DFT results

When a freestanding anatase (I41/amd) TiO2 (112) slab with 6 cation layers (in-plane lattice relaxed, with areas as cut, bare) is calculated with one-shot HSE06 on r2SCAN+rVV10 orbitals and geometries (remark: not checked against measurements; these methods wrongly put other TiO2 phases below rutile), the energy relative to bulk rutile (P42/mnm) is 168.1 meV per cation and the total energy of the uncleaved crystal relative to that of bulk rutile (space group P42/mnm) is -90.5 meV per cation.